## Cu6Hg3As4S12 [R3], -1.5% uniaxial strain along [0001]
MACE-MPA-0+D3(BJ) (machine-learned potential) results
remark: without LO-TO splitting
highest optical phonon frequency at Γ: 355 cm⁻¹

## hexagonal-diamond Ge [P63/mmc], -2.4% biaxial strain in the (0001) plane
PBE results
strain energy E_s: 13.56 meV/atom
average in-plane stress (tensile positive): -3.929 GPa